Relaxed structures from a DFT study of the reaction BH2* + H* → BH* + H2(g) (elimination from an adsorbed fragment; the group's H leaves with the other site's H) at two bonded surface atoms (Ge-BH2 and Ge-H) on otherwise H-covered Si(110)

They can include metastable forms, forms that only their symmetry keeps from distorting, and reference structures, such as a clean host or a free molecule. Many lattices were held, and may come from another functional. Learned potentials proposed many of the starting structures, and made any amorphous part.

A slab (1 B, 2 Ge, 25 H and 58 Si atoms), relaxed in r2SCAN+rVV10 with the first 24 atoms held:
86
Lattice="11.5311 0 0 0 10.8716 0 0 0 25" pbc="T T F"
H 0 0.499 6
H 3.844 0.499 6
H 7.687 0.499 6
H 1.922 3.578 6
H 5.766 3.578 6
H 9.609 3.578 6
H 0 5.934 6
H 3.844 5.934 6
H 7.687 5.934 6
H 1.922 9.014 6
H 5.766 9.014 6
H 9.609 9.014 6
Si 0 1.359 7.217
Si 3.844 1.359 7.217
Si 7.687 1.359 7.217
Si 1.922 2.718 7.217
Si 5.766 2.718 7.217
Si 9.609 2.718 7.217
Si 0 6.795 7.217
Si 3.844 6.795 7.217
Si 7.687 6.795 7.217
Si 1.922 8.154 7.217
Si 5.766 8.154 7.217
Si 9.609 8.154 7.217
Si 0 0 9.127
Si 3.843 0.001 9.131
Si 7.686 -0.001 9.127
Si 1.922 4.073 9.131
Si 5.765 4.075 9.133
Si 9.608 4.08 9.125
Si 0.003 5.432 9.126
Si 3.843 5.432 9.127
Si 7.685 5.433 9.124
Si 1.922 9.515 9.126
Si 5.763 9.515 9.127
Si 9.609 9.516 9.127
Si 7.687 1.356 11.045
Si 11.524 1.359 11.044
Si 9.606 2.718 11.039
Si 0.004 6.795 11.039
Si 3.843 6.794 11.041
Si 7.689 6.802 11.033
Si 9.616 8.149 11.037
Si 1.924 8.157 11.042
Si 5.763 8.152 11.043
Si 3.844 1.359 11.052
Si 1.919 2.713 11.051
Si 5.765 2.716 11.057
Si 7.686 5.434 12.938
Si 7.699 10.848 12.949
Si 3.855 0.005 12.972
Si 11.525 -0.001 12.962
Si 1.917 4.083 12.962
Si 5.766 4.09 12.967
Si 9.608 4.075 12.956
Si 3.839 5.44 12.964
Si 11.526 5.438 12.956
Si 1.922 9.529 12.954
Si 5.767 9.507 12.964
Si 9.612 9.488 12.966
Si 7.731 1.326 14.852
Si 0.008 1.37 14.868
Ge 3.847 1.4 14.924
Si 1.894 2.747 14.888
Si 9.619 2.698 14.858
Si 3.807 6.824 14.861
Si 7.655 6.776 14.858
Si 11.523 6.799 14.87
Si 5.748 8.138 14.873
Si 9.587 8.115 14.883
Si 1.894 8.167 14.856
Ge 5.862 2.778 14.975
H 7.604 5.848 16.045
H 0.006 0.502 16.085
H 7.752 0.457 16.068
H 1.864 3.627 16.095
H 9.603 3.567 16.074
H 0.019 5.926 16.083
H 3.757 5.97 16.08
H 1.896 9.033 16.075
H 5.767 9.006 16.089
H 9.578 8.992 16.093
H 3.837 0.492 16.169
B 6.082 3.906 16.671
H 5.236 4.652 17.049
H 7.063 3.733 17.329

A slab (1 B, 2 Ge, 23 H and 58 Si atoms), relaxed in r2SCAN+rVV10 with the first 24 atoms held:
84
Lattice="11.5311 0 0 0 10.8716 0 0 0 25" pbc="T T F"
H 0 0.499 6
H 3.844 0.499 6
H 7.687 0.499 6
H 1.922 3.578 6
H 5.766 3.578 6
H 9.609 3.578 6
H 0 5.934 6
H 3.844 5.934 6
H 7.687 5.934 6
H 1.922 9.014 6
H 5.766 9.014 6
H 9.609 9.014 6
Si 0 1.359 7.217
Si 3.844 1.359 7.217
Si 7.687 1.359 7.217
Si 1.922 2.718 7.217
Si 5.766 2.718 7.217
Si 9.609 2.718 7.217
Si 0 6.795 7.217
Si 3.844 6.795 7.217
Si 7.687 6.795 7.217
Si 1.922 8.154 7.217
Si 5.766 8.154 7.217
Si 9.609 8.154 7.217
Si 0 0 9.128
Si 3.843 0.003 9.14
Si 1.923 4.074 9.13
Si 5.766 4.081 9.117
Si 9.61 4.077 9.129
Si 0.003 5.431 9.127
Si 3.842 5.434 9.127
Si 7.687 5.436 9.128
Si 1.921 9.515 9.127
Si 5.762 9.515 9.129
Si 9.611 9.513 9.127
Si 7.687 10.868 9.127
Si 0.004 1.354 11.049
Si 7.689 1.355 11.045
Si 1.925 2.714 11.048
Si 5.768 2.717 11.024
Si 9.611 2.71 11.043
Si 0.004 6.784 11.047
Si 3.834 6.801 11.038
Si 7.684 6.803 11.041
Si 9.616 8.144 11.038
Si 1.917 8.159 11.045
Si 5.756 8.158 11.048
Si 3.85 1.365 11.066
Si 5.744 4.111 12.906
Si 7.7 10.841 12.947
Si 3.873 0.033 13.012
Si 1.924 4.06 12.972
Si 9.597 4.068 12.96
Si 3.824 5.45 12.958
Si 7.687 5.439 12.955
Si 11.528 5.418 12.966
Si 1.953 9.522 12.963
Si 5.766 9.509 12.974
Si 9.628 9.498 12.956
Si 0.015 10.864 12.967
Si 7.671 1.317 14.859
Si 11.508 1.368 14.87
Si 1.89 2.732 14.907
Si 9.573 2.697 14.867
Ge 5.817 2.783 14.855
Si 0.003 6.794 14.867
Si 3.842 6.799 14.878
Si 7.688 6.795 14.871
Si 1.921 8.142 14.868
Si 5.767 8.136 14.879
Si 9.613 8.133 14.866
Ge 3.555 0.942 15.247
H 7.636 0.48 16.093
H 11.515 0.504 16.089
B 4.361 2.548 16.144
H 1.736 3.65 16.073
H 9.565 3.562 16.085
H 0.007 5.929 16.086
H 3.841 5.911 16.081
H 7.691 5.913 16.079
H 1.905 8.996 16.094
H 5.771 9.007 16.094
H 9.612 9.009 16.077
H 3.973 2.985 17.174
